DFT results

Compound, System, Theory, Remark, 0 K emission peak width (FWHM) for capture of a CBM electron by the +3 charge state [eV]
m-HfO₂, "Mo interstitial (Moᵢ), net spin 1 μB at charge +3 and 2 μB at charge +2, in a metastable form at charge +2", HSE06 hybrid DFT, a lower electronic state was found; such values missed their lab check, 0.44